Computed values

Task: estimate the r2SCAN with HSE06 band edges result for In2GeS4 (Pnma).
Answer: p-type Fermi-level pinning energy relative to the valence band maximum 0.12 eV and n-type pinning energy below the conduction band minimum 0.18 eV

Task: estimate the r2SCAN with HSE06 band edges result for LaY7O12 (C2/c) (remark: only lower bounds).
Answer: p-type Fermi-level pinning energy relative to the valence band maximum 0.68 eV and n-type pinning energy below the conduction band minimum 0.27 eV

Q: What does r2SCAN+rVV10 with HSE06 band edges give for LiTlHPO3 (C2)?
A: The p-type Fermi-level pinning energy relative to the valence band maximum is 1.78 eV and the n-type pinning energy below the conduction band minimum is 1.83 eV.

Task: estimate the r2SCAN+rVV10 with HSE06 band edges result for SnB2O3F2 (P31m).
Answer: p-type Fermi-level pinning energy relative to the valence band maximum 1.07 eV and n-type pinning energy below the conduction band minimum 2.30 eV

Task: estimate the r2SCAN with HSE06 band edges result for tetragonal YSF.
Answer: p-type Fermi-level pinning energy relative to the valence band maximum 0.08 eV and n-type pinning energy below the conduction band minimum -1.28 eV

Task: estimate the r2SCAN with HSE06 band edges result for Ag2GaAlS4 (I-4).
Answer: p-type Fermi-level pinning energy relative to the valence band maximum -0.09 eV and n-type pinning energy below the conduction band minimum 0.88 eV

Q: What does r2SCAN with HSE06 band edges give for Cu6TaNbSe8 (F-43m) (remark: only lower bounds)?
A: The p-type Fermi-level pinning energy relative to the valence band maximum is -0.45 eV and the n-type pinning energy below the conduction band minimum is 0.50 eV.

Q: What does r2SCAN+rVV10 with HSE06 band edges give for Cu2ZnGeTe4 (I-4)?
A: The p-type Fermi-level pinning energy relative to the valence band maximum is -0.14 eV and the n-type pinning energy below the conduction band minimum is 0.25 eV.

Q: What does r2SCAN with HSE06 band edges give for wittichenite BiCu3S3?
A: The p-type Fermi-level pinning energy relative to the valence band maximum is 0.06 eV and the n-type pinning energy below the conduction band minimum is 0.79 eV.

Q: What does r2SCAN with HSE06 band edges give for Ag3AsS4 (Pmn21)?
A: The p-type Fermi-level pinning energy relative to the valence band maximum is 0.14 eV and the n-type pinning energy below the conduction band minimum is 0.32 eV.

Q: What does r2SCAN with HSE06 band edges give for HgP2 (Pna21)?
A: The p-type Fermi-level pinning energy relative to the valence band maximum is -0.23 eV and the n-type pinning energy below the conduction band minimum is 0.48 eV.

Task: estimate the r2SCAN+rVV10 with HSE06 band edges result for Y2MgSe4 (Fd-3m).
Answer: p-type Fermi-level pinning energy relative to the valence band maximum 0.29 eV and n-type pinning energy below the conduction band minimum -0.63 eV

Task: estimate the r2SCAN with HSE06 band edges result for DyNiBi (F-43m).
Answer: p-type Fermi-level pinning energy relative to the valence band maximum -1.07 eV and n-type pinning energy below the conduction band minimum -0.70 eV

Q: What does r2SCAN with HSE06 band edges give for BaPt2S3 (P41212)?
A: The p-type Fermi-level pinning energy relative to the valence band maximum is -0.57 eV and the n-type pinning energy below the conduction band minimum is 0.32 eV.

Task: estimate the r2SCAN with HSE06 band edges result for Li2HfO3 (C2/c).
Answer: p-type Fermi-level pinning energy relative to the valence band maximum 1.68 eV and n-type pinning energy below the conduction band minimum 0.59 eV

Q: What does r2SCAN with HSE06 band edges give for Ag2GeO3 (P212121)?
A: The p-type Fermi-level pinning energy relative to the valence band maximum is -0.41 eV and the n-type pinning energy below the conduction band minimum is -0.42 eV.